Calculated properties

Compound, Case, Functional, HOMO energy [eV], LUMO energy (may be a diffuse state) [eV], Continuum solvation energy [kJ/mol], Dipole moment (about the center of mass) [D]
[Si(C4H3O5)(OH)3]²⁻ dianion in the aqueous phase, "tetrahedral, singlet, ligand bound by 1 alcohol O; ligand, in any protonation state: L-malate", ωB97M-V/SMD//B3LYP-D4 with no outer waters, -9.479, 0.871, -801.0, 10.85
[CrF4]²⁻ dianion in the aqueous phase, "square planar, quintet", ωB97M-V/SMD//B3LYP-D4 with no outer waters, -7.690, 0.659, -903.2, 0.01